Computed values

compound & space group & case & method & result \\
\hline
wurtzite gallium nitride & P6$_{3}$mc & Li–Li defect pair (Li$_{\mathrm{Ga}}$–Li$_{\mathrm{i}}$), q = 0, S = 1/2, approximate Cs symmetry & DD-PBE0 on HSE06 geometries & net spin on all the Ga atoms -0.02 electrons; net spin on all the Li atoms 0.03 electrons; net spin on all the N atoms 0.99 electrons \\
β-gallium(III) oxide & C2/m & Hf–Zn defect pair (Hf$_{\mathrm{Ga}}$–Zn$_{\mathrm{Ga}}$), q = +1, S = 1/2, 4-fold and 6-fold coordinated Ga sites with mean O–Ga distances of 1.84 and 2.00 Å, approximate C1 symmetry & r²SCAN on HSE06 geometries & net spin on all the Ga atoms -0.02 electrons; net spin on all the Hf atoms 0.00 electrons; net spin on all the O atoms 1.01 electrons; net spin on all the Zn atoms 0.01 electrons \\